When the recoil ejection of S from the surface of initially bare Cu(110), then modified (added S: 2.8 per nm²) (kick along the outward normal to the S atom, which has 5 S-Cu bonds to the surface and is outermost, 0.72 nm² cell at 0 K, one trajectory after a recoil of 5.594 eV) is calculated with r2SCAN molecular dynamics, the instantaneous restoring force experienced by S at time 9.22 fs is 2.37 eV/Å, the instantaneous restoring force experienced by S at time 19.88 fs is 3.09 eV/Å, the instantaneous restoring force experienced by S at time 33.39 fs is 2.72 eV/Å, the instantaneous restoring force experienced by S at time 48.54 fs is 1.35 eV/Å, the instantaneous restoring force experienced by S at time 72.48 fs is 0.79 eV/Å and the instantaneous restoring force experienced by S at time 106.46 fs is 0.25 eV/Å.